Computed values

We ran r²SCAN+rVV10 on P4$_2$/mbc PdSe(100) with a C2/m TaAs$_2$(20-1) overlayer and found that its shortest nearest-neighbor distance across the interface is 2.37 Å and its potential step due to the interface dipole is -0.25 eV.